Formula  Symmetry  System  Method  Formation enthalpy [eV]
trigonal Al$_{3}$CuY$_{3}$Ge$_{2}$  P31m  point defect Al$_{\mathrm{Ge}}^{0}$, 27-atom simulation cell, with respect to the elemental phases  r2SCAN  0.93